First-principles data

At the r2SCAN+rVV10 level, a surface Si atom (bonded to 3 Si, and to N of the adsorbate; 0.2 Å below the adsorbate-free surface's top heavy atom) beside reacted SiH3(NEt2) (split into SiH3 (on Si) and C4H10N (on Si)) on unpassivated silicon (100) in the p(2×2) tilted-dimer structure (0.85 nm⁻² coverage) (remark: other products may be lower) shows a shortest bond length Si-Si of 2.36 Å, a longest bond length Si-Si of 2.42 Å and a bond length Si-N (to the adsorbate) of 1.72 Å.